First-principles data

BEEF-vdW run on W3VTe8 (P-6m2) finished: largest on-site spin moment = 0.973 Bohr magnetons
r²SCAN+rVV10 run on TiTaSe4 (C2/m), at the lattice parameters of HfTaSe4 finished: electronic density of states near the Fermi level (within about 0.2 eV) = 0.510 states/eV per atom
PET-MAD-S 1.6 (machine-learned potential) run on V4WC4O (R-3m) finished: cell volume per atom = 9 Å^3/atom
r²SCAN run on MgAu4P2 (P42/mnm) finished: electronic density of states near the Fermi level (within about 0.4 eV) = 0.153 states/eV per atom
r²SCAN+rVV10 run on HfGaS2 (R-3m) finished: electronic density of states near the Fermi level (within about 0.2 eV) = 0.414 states/eV per atom, average Fermi velocity = 5.823 10⁵ m/s
GGA-PBEsol run on La4Al2O (I4/mmm), at the lattice parameters of La4In2O finished: compression modulus = 47 GPa
DD-RSH-CAM run on C7H3ClN2O2 (P-1), +1.5% (001) biaxial strain finished: calculated Eg (direct) = 5.872 eV
GGA-PBEsol run on CsTlIn2ICl3 (P1), P1 order with 45% unlike pairs finished: G_VRH = 5.01 GPa, Young's modulus (Voigt–Reuss–Hill average) = 12.99 GPa, ω_max(Γ) of the simulation cell = 175.6 cm^-1, E − E(Pm ordering) = -25.66 meV/atom, polycrystalline Poisson's ratio ν (Hill average) = 0.297, polycrystalline longitudinal sound velocity = 1.893 km/s
LAK run on cubic antiperovskite Ca3GeO (Pm-3m), at 1 GPa finished: median photon energy of the optical transitions = 2.399 eV
RPA@r²SCAN run on Ta4ZnSnC2 (P-6m2) finished: formation enthalpy = -0.4 eV per atom
r²SCAN run on SiGe7 (P-4m2), external pressure of 3 GPa finished: lattice parameter a = 3.943 Å, unit-cell parameter c = 11.13 Å, mass per unit volume = 5.151 g cm⁻³, mean distance to the closest neighbouring atom = 2.407 Å, smallest first-neighbour distance of germanium = 2.386 Å, first-shell Ge bond distance (max.) = 2.424 Å
WC run on CuMn2Se4 (Fd-3m), parallel spin configuration (remark: doubtful) finished: cell volume per atom = 20 Å^3/atom